Simulation summary

crystal; space group; method; electrons per atom (filled shells, Ba 5p); band centre from the Fermi level (filled shells, Ba 5p) [eV]; electrons per atom (filled shells, Ni 3d); band centre from the Fermi level (filled shells, Ni 3d) [eV]; electrons per atom (filled shells, Zn 3d); band centre from the Fermi level (filled shells, Zn 3d) [eV]
monoclinic Zn4Ni2Ba3; No. 12; r2SCAN; 6.0; -13.98; 9.1; -1.36; 10; -7.32